Computed values

formula, space group, case, method, remark, result
TaN(001)–amorphous HfO2–TaN(001) junction with O added at an areal density of 4.8 nm⁻², -, N atom (bonded to 5 Ta at 2.08 to 2.22 Å; 2.1 Å from the defect's centre; 1.5 Å into the electrode from the electrode's outer plane) at interstitial H (3.2 Å into the electrode from the electrode's outer plane) in a stack, r2SCAN ΔSCF, "atoms' shifts narrowly missed their lab check; one small model of the interface; the stack has a lower, rebuilt form", "N 1s BE (vs. EF, calibrated to one measured line) 397.14 eV; N 1s BE shift vs. the mean BE inside the defect-free electrode -0.88 eV"
wurtzite AlN co-doped with In (8.33% of cation sites) and Y (8.33% of cation sites), -, "zero stress, single Al40In4Y4N48 SQS, lowest-energy unconstrained switching path found, 48 f.u. reversed", DFT (LDA), not checked against measurements, barrier height for polarization switching 83.8 meV per formula unit
ZrN, Fm-3m, "in compression along [110], other stresses relaxed", DFT-r2SCAN, -, change in volume when compressed to 12% strain -6.1 %; change in volume when compressed to 14% strain -7.2 %; change in volume when compressed to 16% strain -8.3 %; change in volume when compressed to 18% strain -9.2 %; change in volume when compressed to 20% strain -10.4 %
zinc-blende SiGe, F-43m, "Ta on Si's site, an ordered alloy, charge 0, spin 1/2, about D2d symmetry, nucleus: Si with 4 Ge at 2.39 to 2.40 Å, 7.87 Å from the atom with the most spin, mean of 8 alike", DFT-HSE06, the isotropic part lacks core polarization, ²⁹Si HFC Axx (principal value of smallest magnitude) -1.30 MHz; ²⁹Si hyperfine parameter A2 (principal values ordered by magnitude) -1.50 MHz; silicon-29 hyperfine interaction along the principal axis of strongest coupling -1.64 MHz